1. Au2 Pt1 (11$\bar{2}$0) (P$\bar{3}$m1, No. 164), 5.7 Å thick film: PBEsol electron work function 5.23 eV
2. CaCu4P2 (P42/mnm): BLYP density of states within about 0.4 eV of the Fermi energy 0.193 states/eV per atom
3. Ge3 Si3 Y2 (C2/m, No. 12): r²SCAN Debye temperature from elastic constants 422.7 K
4. A15 Mo3Ge (Pm-3n), Zn substituting for Ge, 1 in 8: r²SCAN density of states within about 0.4 eV of the Fermi energy 0.474 states/eV per atom
5. Li5 Nb2 O8 Pb1 (P2, No. 3), intermediate pair configuration: r²SCAN (remark: doubtful: the cell, or its vacuum, may be too small for this result) pair interaction energy E$_{int}$ (negative values indicate attraction) -0.709 eV
6. Cd1 Mg2 O7 Zn4 (R3m, No. 160), neutral Zn vacancy (VZn) (site 1 of 4), supercell size: 42 atoms, reference: pure elements: PBEsol formation energy E$_{f}$ 5.70 eV
7. Pb3 S1 Se1 Te1 (100) (C2/m, No. 12), 13.0 Å thick film: PBEsol ionization potential (IP) 4.42 eV
8. hexagonal PdTe, Br-for-Te substitution (BrTe), on 1 of 16 sublattice sites: r²SCAN density of states within about 0.4 eV of the Fermi energy 0.517 states/eV per atom
9. Fe3 Sc1 Ti2 (110) (P4/mmm, No. 123), 12.5 Å thick film: optPBE-vdW electron work function 4.28 eV
10. Al2 Sr1 Zn2 (100) (I4/mmm, No. 139), 4.2 Å thick film: TM (remark: doubtful) density of states within about 0.2 eV of the Fermi energy 0.717 states/eV per atom
11. In1 Sc3 Zn2 (P4/mmm, No. 123): PBEsol ΔH$_{f}$ -0.43 eV/atom
12. In6NP4As (R3), neutral In vacancy (site 4 of 4), 24-atom cell, from the pure elements: N12 (remark: doubtful: it includes the strain energy of another functional's geometry) formation energy E$_{f}$ 4.54 eV
13. A15 Cr3Rh (Pm-3n), Au substituting for Rh, 1 in 8: PBEsol density of states within about 0.4 eV of the Fermi energy 1.390 states/eV per atom
14. Ga1 Nb1 O4 (001) (P2/c, No. 13), 12.4 Å thick film: PBEsol calculated E$_{g}$^dir 2.650 eV
15. Hf2 Se5 Te3 Zr2 (P3m1, No. 156), neutral Se vacancy (VSe) (site 5 of 5), 36-site supercell: r2SCAN+D3(BJ) density of states within about 0.4 eV of the Fermi energy 0.333 states/eV per atom
16. S2 Sb1 Sc4 Te2 (C2/m, No. 12): LDA (remark: doubtful: it includes the strain energy of another functional's geometry) energy of mixing ΔE$_{mix}$ (reference states: Sc$_{4}$SbTe$_{4}$ and Sc$_{4}$SbS$_{4}$, both in space group C2/m) -0.099 meV per atom